First-principles data

Task: estimate the r2SCAN result for amorphous W0.72Ti0.28 alloy (remark: a learned potential made the glass).
Answer: density 14.650 g/cm³, mean coordination 12.832, mean bond length 2.894 Å and formation energy 0.281 eV/atom

Q: What does r2SCAN+rVV10 give for a-AlSiHfOxNy (Al:Si:Hf = 49:28:23, O:N = 57:43) (remark: a learned potential made the glass)?
A: The Cahill-Pohl minimum thermal conductivity at 300 K is 1.2 W/(m K), the Cahill-Pohl minimum thermal conductivity at high temperature is 1.5 W/(m K), the longitudinal speed of sound is 6.57 km/s and the transverse speed of sound is 3.67 km/s.

Task: estimate the r2SCAN+rVV10 result for a-SiCaOxNy (Si:Ca = 61:39, O:N = 55:45) (remark: a learned potential made the glass; this method failed its lab check; its conductivities tend to be low).
Answer: Allen-Feldman thermal conductivity (100 K) 0.462 W/(m K), Allen-Feldman thermal conductivity (150 K) 0.651 W/(m K), Allen-Feldman thermal conductivity (200 K) 0.780 W/(m K), Allen-Feldman thermal conductivity (250 K) 0.870 W/(m K), Allen-Feldman thermal conductivity (400 K) 1.02 W/(m K) and Allen-Feldman thermal conductivity (500 K) 1.08 W/(m K)

Q: What does r2SCAN give for amorphous W0.55Mo0.45 alloy (remark: a learned potential made the glass; some cells are partly ordered)?
A: The harmonic heat capacity (500 K) is 0.170 J/(g K) and the harmonic heat capacity (600 K) is 0.171 J/(g K).